Simulation summary

Compound, Case, Functional, Result
otherwise clean InP(111)A-2×2, "reaction CH3* + H* → CH4(g) (recombinative desorption) at two bonded surface atoms (In-CH3 and P-H), 1.80 nm² cell", r2SCAN+rVV10, q_Bader of the reacting In atom at the TS 0.99 e; q_Bader of the reacting P atom at the TS -0.72 e; q_Bader of the reacting H atom at the TS 0.08 e; q_Bader of the reacting C atom at the TS -0.39 e
"OH-covered bixbyite In2O3(111), bridging OH site density 3.4 per nm²", "reaction (O)2InMe* + H2O → (O)2In(OH)* + CH4 (co-reactant's ligand exchange; following O-H* + InMe3 → O-InMe2* + CH4 and then O-H* + O-InMe2* → (O)2InMe* + CH4; the grafted In is bonded to three O of the surface), 1.78 nm² supercell", r2SCAN+rVV10, q_Bader of the reacting In atom at the TS 1.83 e; q_Bader of the reacting C atom at the TS -0.46 e; q_Bader of the reacting O atom at the TS -1.20 e; q_Bader of the reacting H atom at the TS 0.46 e